rev-vdW-DF2 run on reaction CH2C(CH)O* + O* → CH2C(C)O* + OH* on the Ru(0001) surface finished: TS C···H distance (bond cleavage) = 1.48 Å, H-O separation at the saddle point for the nascent bond = 1.27 Å, TS imaginary mode frequency with a frozen slab (absolute value) = 1649 cm^-1, net Bader charge on the adsorbate in the activated complex = -1.56 e, zero-point energy correction to the forward activation energy = -0.14 eV